Q: What does PBEsol+DMFT give for ScMoV4 (F-43m)?
A: The largest paramagnetic-state d-shell local moment at long times is 0.361 μ_B, the instantaneous d-shell moment (maximum over sites) is 1.931 μ_B and the quasiparticle mass enhancement is 1.252.

Task: estimate the HSE06 result for Ag3Au5 (Amm2).
Answer: volume 17.6 Å^3/atom

Task: estimate the r2SCAN result for GeSi6C (P3m1) ((0001) in-plane biaxial strain of +1.5%).
Answer: volume 18.4 Å^3/atom

Q: What does GW (G0W0 from PBE) give for CaY2SnO6 (R3) (+1.5% biaxial strain in the (10-10) plane)?
A: The calculated smallest valence-to-conduction band gap at the same k-point is 5.271 eV.

Q: What does PBEsol give for MgAuZn2Se4 (I-42m) (biaxially strained by +2.4% in the (001) plane, cell otherwise fixed) (remark: without LO-TO splitting)?
A: The maximum zone-center phonon frequency (no LO-TO splitting) is 257 cm-1.

Q: What does TASK give for ScAgS2 (C2)?
A: The direction-averaged hole mass mh (harmonic mean) is 0.640 m_e.

Q: What does HSE12s give for Mg2CuInSe4 (Cm)?
A: The calculated energy gap is 1.26 eV.

Q: What does r2SCAN give for Al3P2N (P-4m2)?
A: The E_f is -0.83 eV/atom.

Q: What does optB88-vdW give for BaSrAsI (R3m)?
A: The volume is 39.3 Å^3/atom.

Q: What does PET-OMAD-S (machine-learned potential) give for MgY2Ag (Fm-3m)?
A: The K0 is 53 GPa.

Q: What does PET-OMat-S (machine-learned potential) give for Nb4C2SnS (P-6m2) (remark: without LO-TO splitting)?
A: The maximum zone-center phonon frequency (no LO-TO splitting) is 623 cm-1.

Task: estimate the PBEsol result for Hf3ZrCN3 (Pm-3m) ((110) in-plane biaxial strain of +0.8%) (remark: without LO-TO splitting).
Answer: maximum zone-center phonon frequency (no LO-TO splitting) 572 cm-1

Q: What does rev-vdW-DF2 give for Ti2SnS2Se4 (P3m1)?
A: The E_f is -0.94 eV/atom.

Q: What does HISS give for RuB2 (Pmmn) (+0.75% [001]/[100] shear strain) (remark: without LO-TO splitting)?
A: The maximum zone-center phonon frequency (no LO-TO splitting) is 878 cm-1.

Task: estimate the PBE0 result for CsRb2KF4 (Imm2) (remark: without LO-TO splitting).
Answer: maximum zone-center phonon frequency (no LO-TO splitting) 294 cm-1

Q: What does PET-MAD-S 1.6 (machine-learned potential) give for GeS2 (P3121) (remark: without LO-TO splitting)?
A: The maximum zone-center phonon frequency (no LO-TO splitting) is 411 cm-1.